First-principles data

compound & symmetry & system & method & result \\
\hline
Ge6SnSi3C6 & Pm & +1% biaxial strain in the (001) plane & GGA-PBEsol & atomic volume 14.2 Å3/atom \\
Ta2AuAl & I4/mmm, no. 139 & - & DFT-LDA & mean density of states in a window of roughly ±0.2 eV centred on EF 0.577 states/eV per atom; mean magnitude of the group velocity on the Fermi surface 4.605 10⁵ m/s \\